DFT results

Calculations on Li2ZnSiTe4 in I-42m, no. 121 with PET-OMAD-S (machine-learned potential) yield an elastic constant C44 of 11.45 GPa, a Poisson's ratio (Hill average) of 0.324, a longitudinal speed of sound in a polycrystal of 3.159 km/s, a transverse speed of sound in a polycrystal of 1.611 km/s and an elastic Debye temperature of 176.7 K.
Calculations on CuCd2GaSe4 in I-4, no. 82 (-2.4% biaxial strain in the (110) plane) with hybrid DFT (HSE06) yield a volume of 24.7 Å³ per atom.
Calculations on BaZnSi in P-6m2, no. 187 with hybrid DFT (HSE06) yield a lowest optical phonon at the zone centre (negative if imaginary) of 98.87 cm⁻¹.
With DFT (PBEsol), we obtain for YFeB2O6 in R-3, no. 148 (remark: not the ground state) a hole mass (harmonic mean over directions) of 1.662 m_e, a shear modulus (Hill average) of 66.81 GPa, a Young's modulus (Hill average) of 176.3 GPa, an elastic constant C11 of 313.1 GPa, an elastic constant C12 of 132.7 GPa and an elastic constant C13 of 111.2 GPa.
Calculations on Ti4Pt4In2BiSb in I-4 with r2SCAN+SOC yield a hole mass (harmonic mean over directions) of 0.732 m_e.
Calculations on CoNi2Ga3 in P4/mmm, no. 123 (at 6 GPa) with SevenNet-0 (machine-learned potential) yield a volume of 11.8 Å³ per atom.
Calculations on WMo2Ru5 in Fmm2 with hybrid DFT (HSE06) yield a volume of 14.1 Å³ per atom.
Calculations on MoZn2Al in P4/mmm, no. 123 (+4.5% shear strain between [100] and [001]) with hybrid DFT (HSE06) yield a lowest optical phonon at the zone centre (negative if imaginary) of 166.0 cm⁻¹.